Simulation summary

Formula; System; Method; Remark; Result
elpasolite Rb2KCrF6; -; PW91; doubtful: it includes the strain energy of another functional's geometry; formation energy -3.02 eV/atom
Ru; thin (0001)-oriented layer, about 8 Å thick, with Co for the outermost Ru; vdW-DF-cx; -; work function 4.80 eV